r²SCAN+rVV10 shifted to the HSE06 gap predicts that CuC6N2H4SCl (Ima2) has a theoretical onset above band gap of 0.09 eV, an onset of direct absorption at 10 per μm of 1.88 eV and an efficiency of an ideal solar cell 0.5 μm thick by direct absorption of 25.9 %. r²SCAN+rVV10 shifted to the HSE06 gap gives Cs2Y2Te3Se (P3m1) a theoretical onset above band gap of 0.93 eV, an onset of direct absorption at 10 per μm of 2.92 eV, a direct absorption at 589 nm of 0.00 per μm and an efficiency of an ideal solar cell 0.5 μm thick by direct absorption of 4.6 %.